{"compound": "interstitial carbon at the coincidence boundary between RuAl(110) and the Ti-terminated TiN(111) surface", "system": "one impurity atom per 1.64 nm², near-coincidence match of 13:21 surface cells, in-plane rotation 11.3°, misfit accommodated by straining TiN 1.7% and -1.2%", "method": "GGA-PBEsol", "remark": "the same calculation in r2SCAN missed its lab check; an idealized interface, with no sites tried inside the TiN; the conductor would break within itself first", "Rice-Wang change in work of separation per solute atom, solute on the RuAl fracture surface (negative if embrittling) [eV]": 0.71}
{"compound": "fcc Cu Σ13 (320)[001] symmetric tilt grain boundary containing Mg", "system": "areal solute density 1/0.69 nm⁻²", "method": "GGA-PBEsol", "remark": "only its sign in r2SCAN was checked against measurements", "solute-induced change in the work of separation per solute atom in the Rice-Wang model, solute staying where cleavage leaves it (negative = embrittling) [eV]": -0.22}
{"compound": "N at the coincidence-site interface formed by Ru(0001) and low (α) quartz SiO₂(0001) with O termination", "system": "one impurity atom per 0.82 nm², near-coincidence match of 13:4 surface cells, in-plane rotation 13.9°, misfit accommodated by straining SiO₂ -0.9% and -0.9%", "method": "GGA-PBEsol", "remark": "the same calculation in r2SCAN missed its lab check; an idealized interface, with no sites tried inside the SiO2; the fracture surfaces are metastable; the bare oxygen-rich face may have a lower form", "ΔW_sep per solute atom (Rice-Wang), solute on the Ru fracture surface, negative for embrittlement [eV]": -1.12}
{"compound": "interstitial N at the Σ5 (310)[001] symmetric tilt grain boundary in fluorite NiSi2", "system": "one solute atom per 0.92 nm²", "method": "RPBE", "remark": "not checked against measurements; the fracture surfaces are metastable; the cut leaves faces that lie above the crystal's plain ones", "Rice-Wang change in work of separation per solute atom, solute at its most stable site on either fracture surface (negative if embrittling) [eV]": -0.58}
{"compound": "In segregant at the Σ3 (111)[11̄0] STGB in bcc Mo", "system": "areal solute density 1/0.69 nm⁻²", "method": "r²SCAN", "remark": "only its sign was checked against measurements", "solute-induced change in the work of separation per solute atom in the Rice-Wang model, solute staying where cleavage leaves it (negative = embrittling) [eV]": -1.09, "change in ideal work of separation per area, solute remaining where cleavage leaves it [J m-2]": -0.25}
{"compound": "B at the coincidence interface of Ir(111) with Ta-terminated WC-type TaN(0001)", "system": "one solute atom per 1.02 nm², matched at 16:13 surface cells, rotated by 13.9°, TaN strained by 2.7% and 2.7%", "method": "RPBE", "remark": "the same calculation in r2SCAN missed its lab check; an idealized interface, with no sites tried inside the TaN; the conductor would break within itself first", "ΔW_sep per solute atom (Rice-Wang), solute on the Ir fracture surface, negative for embrittlement [eV]": -0.23}
{"compound": "C substituting for Si at the coincidence interface of tetragonal MoSi₂(110) with Ti-terminated TiN(111)", "system": "one impurity atom per 0.71 nm², near-coincidence match of 4:9 surface cells, in-plane rotation 0.1°, misfit accommodated by straining TiN 0.9% and 0.6%", "method": "GGA-PBEsol", "remark": "the same calculation in r2SCAN missed its lab check; an idealized interface, with no sites tried inside the TiN; the conductor would break within itself first", "Rice-Wang change in work of separation per solute atom, solute on the MoSi₂ fracture surface (negative if embrittling) [eV]": 0.35}
{"compound": "Mo substituting for Al at the Σ3 (112)[1-10] symmetric tilt grain boundary in CsCl-type NiAl", "system": "one solute atom per 0.80 nm²", "method": "GGA-PBEsol", "remark": "not checked against measurements", "Rice-Wang change in work of separation per solute atom, solute at its most stable site on either fracture surface (negative if embrittling) [eV]": -0.22}
{"compound": "Mo at the Σ7 (321)[-111] symmetric tilt grain boundary in fcc Rh", "system": "one solute atom per 0.81 nm²", "method": "r²SCAN", "remark": "only its sign was checked against measurements; the host has moments that may be an artifact", "Rice-Wang change in work of separation per solute atom, solute at its most stable site on either fracture surface (negative if embrittling) [eV]": -0.23, "change in ideal work of separation per area, solute in its most stable free-surface site on either side [J m-2]": -0.05}
{"compound": "P replacing W at the (112)[11̄0] STGB in C11b WSi₂", "system": "areal solute density 1/0.82 nm⁻²", "method": "GGA-PBEsol", "remark": "not checked against measurements", "solute-induced change in the work of separation per solute atom in the Rice-Wang model, solute staying where cleavage leaves it (negative = embrittling) [eV]": -2.11}
{"compound": "hcp Ru (101̄1)[12̄10] symmetric tilt grain boundary containing O", "system": "areal solute density 1/0.66 nm⁻²", "method": "RPBE", "remark": "only its sign in r2SCAN was checked against measurements", "solute-induced change in the work of separation per solute atom in the Rice-Wang model, solute staying where cleavage leaves it (negative = embrittling) [eV]": -3.23}
{"compound": "Al in place of Co at the B20 CoSi(001) ∥ O-terminated α-quartz SiO₂(0001) coincidence interface", "system": "one impurity atom per 1.54 nm², near-coincidence match of 8:7 surface cells, in-plane rotation 0°, misfit accommodated by straining SiO₂ 2.9% and 1.8%", "method": "RPBE", "remark": "the same calculation in r2SCAN missed its lab check; an idealized interface, with no sites tried inside the SiO2; the partner has distorted; the host has moments that may be an artifact; the interface was relaxed in a higher electronic state; the fracture surfaces are metastable; the conductor would break within itself first; the bare oxygen-rich face may have a lower form", "Rice-Wang change in work of separation per solute atom, solute on the CoSi fracture surface (negative if embrittling) [eV]": -0.16}
{"compound": "N at the coincidence interface of Mo(110) with N-terminated wurtzite AlN(000-1)", "system": "one impurity atom per 0.84 nm², near-coincidence match of 6:5 surface cells, in-plane rotation 19.5°, misfit accommodated by straining AlN 1.4% and -0.6%", "method": "r²SCAN", "remark": "this method missed its lab check; an idealized interface, with no sites tried inside the AlN; includes a transfer of charge that parted faces wouldn't have", "Rice-Wang change in work of separation per solute atom, solute on the AlN fracture surface (negative if embrittling) [eV]": 0.95, "change in ideal work of separation per unit area on solute segregation, solute remaining on the AlN surface [J m-2]": 0.18}
{"compound": "Re at the Mo(110)/α-Al₂O₃(0001) coincidence interface with Al-terminated α-Al₂O₃", "system": "one impurity atom per 0.77 nm², near-coincidence match of 11:4 surface cells, in-plane rotation 7.1°, misfit accommodated by straining Al₂O₃ 2.4% and -3.9%", "method": "GGA-PBEsol", "remark": "the same calculation in r2SCAN missed its lab check; an idealized interface, with no sites tried inside the Al2O3; the cell's two interfaces act on each other across the thin layer", "ΔW_sep per solute atom (Rice-Wang), solute on the Mo fracture surface, negative for embrittlement [eV]": 0.19}
{"compound": "Mo substituting for Si at the (011) twin boundary in C54 TiSi2", "system": "one solute atom per 1.13 nm², with a the shortest axis and c the longest", "method": "r²SCAN", "remark": "not checked against measurements; the fracture surfaces are metastable", "Rice-Wang change in work of separation per solute atom, solute at its most stable site on either fracture surface (negative if embrittling) [eV]": -0.42, "change in ideal work of separation per area, solute in its most stable free-surface site on either side [J m-2]": -0.06, "FS segregation energy of the solute from a substitutional site in bulk TiSi₂, minimum-energy site on either fracture surface (negative = bound) [eV]": -0.78}
{"compound": "Si-site Sb at the coincidence heterointerface of CoSi₂(111) (Si termination) with TaN(0001) (WC prototype, N termination)", "system": "one impurity atom per 0.86 nm², near-coincidence match of 7:12 surface cells, in-plane rotation 10.9°, misfit accommodated by straining TaN -2.2% and -2.2%", "method": "r²SCAN", "remark": "this method missed its lab check; an idealized interface, with no sites tried inside the TaN; a lower structure may exist; the clean interface may be only metastable; the conductor would break within itself first; the fracture surfaces are metastable", "Rice-Wang change in work of separation per solute atom, solute on the CoSi₂ fracture surface (negative if embrittling) [eV]": -1.65, "change in ideal work of separation per unit area on solute segregation, solute remaining on the CoSi₂ surface [J m-2]": -0.31}
{"compound": "S substituting for Al at the coincidence interface of Al3Sc(111) with Si-terminated 3C-SiC(111)", "system": "one impurity atom per 1.16 nm², near-coincidence match of 4:13 surface cells, in-plane rotation 13.9°, misfit accommodated by straining SiC 4.1% and 4.1%", "method": "GGA-PBEsol", "remark": "the same calculation in r2SCAN missed its lab check; an idealized interface, with no sites tried inside the SiC; the conductor would break within itself first", "Rice-Wang change in work of separation per solute atom, solute on the Al₃Sc fracture surface (negative if embrittling) [eV]": -0.19}
{"compound": "interstitial oxygen at the (111) twin boundary in NiSi (MnP structure type)", "system": "areal solute density 1/1.14 nm⁻²", "method": "RPBE", "remark": "not checked against measurements; the cut leaves faces that lie above the crystal's plain ones", "solute-induced change in the work of separation per solute atom in the Rice-Wang model, solute staying where cleavage leaves it (negative = embrittling) [eV]": -1.30}
{"compound": "Ni segregant at the Ta-terminated Cu(111)/WC-type TaN(0001) coincidence interface", "system": "one impurity atom per 0.66 nm², near-coincidence match of 4:3 surface cells, in-plane rotation 30°, misfit accommodated by straining TaN -0.6% and -0.6%", "method": "GGA-PBEsol", "remark": "the same calculation in r2SCAN missed its lab check; an idealized interface, with no sites tried inside the TaN; the conductor would break within itself first", "ΔW_sep per solute atom (Rice-Wang), solute on the Cu fracture surface, negative for embrittlement [eV]": 0.33}
{"compound": "C substituting for Si at the Σ3 (112)[1-10] symmetric tilt grain boundary in fluorite CoSi2", "system": "one solute atom per 1.04 nm²", "method": "r²SCAN", "remark": "not checked against measurements; may not be fully relaxed; the fracture surfaces are metastable", "solute-induced change in the work of separation per solute atom in the Rice-Wang model, solute staying where cleavage leaves it (negative = embrittling) [eV]": -0.56, "change in ideal work of separation per area, solute remaining where cleavage leaves it [J m-2]": -0.09, "solute segregation energy to the free surface of CoSi₂, substitutional bulk reference, no migration to another surface site after cleavage (negative favours segregation) [eV]": -1.44}
{"compound": "W substituting for Al at the Σ5 (310)[001] symmetric tilt grain boundary in CsCl-type RhAl", "system": "one solute atom per 0.84 nm²", "method": "r²SCAN", "remark": "not checked against measurements", "solute-induced change in the work of separation per solute atom in the Rice-Wang model, solute staying where cleavage leaves it (negative = embrittling) [eV]": 0.75, "change in ideal work of separation per area, solute remaining where cleavage leaves it [J m-2]": 0.14, "solute segregation energy to the free surface of RhAl, substitutional bulk reference, no migration to another surface site after cleavage (negative favours segregation) [eV]": -0.72}
{"compound": "Mg substituting for Al at the Σ5 (310)[001] symmetric tilt grain boundary in RuAl with the CsCl structure", "system": "areal solute density 1/0.84 nm⁻²", "method": "RPBE", "remark": "not checked against measurements", "solute-induced change in the work of separation per solute atom in the Rice-Wang model, solute staying where cleavage leaves it (negative = embrittling) [eV]": -0.20}
{"compound": "interstitial H at the metastable form of the coincidence interface of IrAl(110) with O-terminated α-quartz SiO2(0001)", "system": "one impurity atom per 1.27 nm², near-coincidence match of 10:6 surface cells, in-plane rotation 0°, misfit accommodated by straining SiO₂ 1.4% and -0.6%", "method": "RPBE", "remark": "the same calculation in r2SCAN missed its lab check; an idealized interface, with no sites tried inside the SiO2; the partner has distorted; the clean interface may be only metastable; the conductor would break within itself first; the fracture surfaces are metastable; the bare oxygen-rich face may have a lower form", "Rice-Wang change in work of separation per solute atom, solute on the IrAl fracture surface (negative if embrittling) [eV]": 0.19}
{"compound": "Nb segregated to the coincidence interface between Mo(110) and body-centered cubic Ta(110)", "system": "Γ = 1/0.63 atoms/nm², 9:8 interface supercell, twisted by 19.5°, Ta lattice strained 1.1% and 1.1%", "method": "r²SCAN", "remark": "this method missed its lab check; an idealized interface, with no sites tried inside the Ta; an atom of the conductor has entered the other material", "ΔW_sep per solute atom (Rice-Wang), solute on the Ta fracture surface, negative for embrittlement [eV]": 1.34, "change in ideal work of separation per area, solute remaining on the Ta surface [J m-2]": 0.34}